First-principles data

## Co in P6₃/mmc, (0001) cleavage through a layer of substitutional Ir on Co sites, 4.78 Ir atoms/nm² (1 per 4 primitive surface cells), charge-neutral supercell, cleaved between atomic layers 1.98 Å apart
r2SCAN+rVV10 on rescaled PBEsol geometries results
remark: the same calculation in PBEsol missed its lab check
E_seg per Ir atom (bulk → relaxed cleavage surface, negative values weaken cohesion): -0.16 eV
relative change in relaxed work of separation with respect to the pure crystal: -2.4 %